Calculated properties

Fe5CoNi4 in No. 123 by MS-B86bl → density of states within about 0.4 eV of the Fermi level 0.681 states/eV per atom, spin polarisation near the Fermi level -46.52 %, largest spin moment on one atom 2.733 μB
Ti2PtSi2 in No. 127, B_{i}^{0}, 30-atom cell, from the pure elements by HSE06 (remark: doubtful: it includes the strain energy of another functional's geometry) → defect formation energy 1.0 eV
CrSeI in No. 11 by rVV10 → bulk modulus 27 GPa
SrRhZnIn in No. 160 by r²SCAN+D3(BJ) → energy of formation -0.4 eV/atom